Task: estimate the PBEsol on r2SCAN geometries result for dissolved In in tungsten carbide W$_{2}$C (space group P$\bar{3}$1m) (chemical potentials bounded by the elemental phases or spontaneous vacancy formation, competing compounds not considered) (remark: the same calculation in r2SCAN missed its lab check; this route is in doubt).
Answer: activation energy for W-vacancy-mediated diffusion at equilibrium under W-rich conditions, referenced to the most stable site 4.75 eV and C-rich equilibrium activation enthalpy of diffusion via V_W, with its most stable site as the zero of energy 4.64 eV